Computed values

Ga on Hf's site near the interface of amorphous HfO2 on amorphous InGaZn4O7, 0.7 Å into the amorphous HfO2 from interface 1, at a site bonded to 5 O
functional: r2SCAN meta-GGA
remark: one site in one model; the same calculation in HSE06 missed its lab check
effective correlation energy U_eff at charge state 0: -0.05 eV

O vacancy near the interface of HfO2/SiO2 on the Si(110) substrate, 1.6 Å into the amorphous SiO2 from interface 2, the first interface of SiO2 with HfO2, at a site bonded to 2 Si
functional: HISS
remark: one site in one model; not converged with the cell's size; the same calculation in HSE06 missed its lab check
effective correlation energy U_eff at charge state +1: -2.83 eV

interstitial H near the interface of pseudomorphic Si0.75Ge0.25 on Si(001), 4.1 Å into the Si from interface 1, bonded to 2 Si at charge +1, bonded to 1 Si at charge -1
functional: TASK
remark: one site in one model; its depth differs with its charge; the same calculation in HSE06 missed its lab check
effective correlation energy U_eff at charge state 0: -0.14 eV

interstitial oxygen in amorphous indium gallium oxide (In:Ga = 2:1), where, in charge state 0, a peroxide bond joins an O lying 1.96 and 2.23 Å from two Ga atoms to an O lying 1.96 Å from Ga and 2.28 Å from In
functional: HSE06 hybrid DFT
remark: a learned potential made the glass; not checked against measurements, and a related check on crystals missed; a single hole may be bound too weakly; one site in one model
effective two-electron correlation energy (U_eff): -0.52 eV

N_O in amorphous In-Ga-Zn-O (In:Ga:Zn = 1:2:1), site: O, original first shell: 3 Zn at 1.93/1.94/2.01 Å + 1 Ga at 2.02 Å
functional: HSE06 hybrid DFT
remark: a learned potential made the glass; not checked against measurements, and a related check on crystals missed; a single hole may be bound too weakly; one site in one model
effective two-electron correlation energy (U_eff): 0.11 eV

V_O defect in the interface region of a-Al2O3 on a-InGaZn4O7, 6.4 Å deep in the a-InGaZn4O7 layer measured from interface 1, bonded to 1 Ga, 1 In and 2 Zn
functional: HSE06 hybrid DFT
remark: one site in one model; not converged with the cell's size; a lower structure may be missing; this method missed its lab check
effective correlation energy U_eff at charge state +1: -0.62 eV

nitrogen incorporated in place of oxygen in a low-density amorphous InGaZnO4 network (mass density 5.53 g/cm³), O position, pre-defect bond distances (Å): 2.07 (Zn), 2.09 (In), 2.15 (In), 2.17 (Zn)
functional: HISS
remark: a learned potential made the glass; not checked against measurements, and a related check on crystals missed; a single hole may be bound too weakly; one site in one model
effective two-electron correlation energy (U_eff): 1.12 eV

N_O in a-Ga2O3, at the oxygen site whose three bonds to gallium measured 1.83, 1.93 and 1.95 Å before defect formation
functional: HSE06 (relaxed in HSE06)
remark: a learned potential made the glass; not checked against measurements, and a related check on crystals missed; one site in one model
effective two-electron correlation energy (U_eff): -0.45 eV

interstitial O in amorphous In-Zn oxide (In:Zn = 5:1), at a site where it rests at charge 0 as a peroxide ion, with O bonded to In at 2.31 Å, In at 2.36 Å, In at 2.42 Å, and O bonded to Zn at 2.06 Å, In at 2.20 Å, In at 2.39 Å
functional: HSE06 hybrid DFT
remark: a learned potential made the glass; not checked against measurements, and a related check on crystals missed; a single hole may be bound too weakly; one site in one model; a lower form of another sort isn't counted
effective two-electron correlation energy (U_eff): -1.29 eV

a-In-Ga-Zn-O (In:Ga:Zn = 1:3:2) containing an O_i defect, at a site where it rests at charge 0 as a peroxide ion, with O bonded to Zn at 1.98 Å, Zn at 2.07 Å, and O bonded to Ga at 1.85 Å, Ga at 2.13 Å
functional: r2SCAN meta-GGA
remark: a learned potential made the glass; not checked against measurements, and a related check on crystals missed; a single hole may be bound too weakly; one site in one model; includes a lasting rearrangement of the glass
effective two-electron correlation energy (U_eff): 0.15 eV

an O vacancy near the interface of amorphous HfO2 on amorphous Al2O3, 0.5 Å into the amorphous HfO2 from interface 2, at a site bonded to 1 Al + 3 Hf
functional: HISS
remark: one site in one model; the same calculation in HSE06 missed its lab check
effective correlation energy U_eff at charge state 0: 1.51 eV

Si vacancy near the pseudomorphic Si0.5Ge0.5/Si(001) interface, 4.9 Å from interface 1 on the Si0.5Ge0.5 side, at a site with 2 Ge and 2 Si nearest neighbours
functional: HISS
remark: one site in one model; the same calculation in HSE06 missed its lab check
effective correlation energy U_eff at charge state -1: 0.33 eV